Computed values

MnLiN (space group P4/nmm) | r2SCAN | ferromagnetic stabilization energy relative to the lowest competing magnetic order: -733 meV per magnetic atom
Fe2AsO8P (space group C2) | r2SCAN+U | ferromagnetic stabilization energy relative to the lowest competing magnetic order: -12 meV per magnetic atom
La2TiVO6 (space group R-3) | r2SCAN | ferromagnetic stabilization energy relative to the lowest competing magnetic order: -41 meV per magnetic atom
Cs3NiO2(O2)2 (space group P1) | r2SCAN+U | ferromagnetic stabilization energy relative to the lowest competing magnetic order: 2 meV per magnetic atom
BeFe2Mn4Si2 (space group Amm2) | r2SCAN | ferromagnetic stabilization energy relative to the lowest competing magnetic order: 44 meV per magnetic atom
Mn2KAsS (space group Cmcm) | r2SCAN | ferromagnetic stabilization energy relative to the lowest competing magnetic order: -493 meV per magnetic atom
Sr2HfNbO6 (space group P21/c) | r2SCAN | ferromagnetic stabilization energy relative to the lowest competing magnetic order: -8 meV per magnetic atom
FeMnO3 (space group C2) | r2SCAN+U | ferromagnetic stabilization energy relative to the lowest competing magnetic order: -135 meV per magnetic atom
AgF2 (space group Cmce) | r2SCAN+rVV10 | ferromagnetic stabilization energy relative to the lowest competing magnetic order: -61 meV per magnetic atom
FeNiRb2Cl6 (space group P4/mmm) | r2SCAN+U+rVV10 | ferromagnetic stabilization energy relative to the lowest competing magnetic order: -100 meV per magnetic atom
CuMnF4 (space group C2/m) | r2SCAN+U (remark: the magnetic order is undecided) | ferromagnetic stabilization energy relative to the lowest competing magnetic order: -28 meV per magnetic atom
AlMnBeO4 (space group P2_1/c) | r2SCAN+U | ferromagnetic stabilization energy relative to the lowest competing magnetic order: -7 meV per magnetic atom